Calculated properties

| Formula | Space group | System | Functional | Density of states within about 0.4 eV of the Fermi energy [states/eV per atom] |
|---|---|---|---|---|
| SnGeSi4 | P-3m1 | neutral Si-site vacancy (V(Si)) (site 3 of 4), supercell size: 36 atoms | HSE | 0.152 |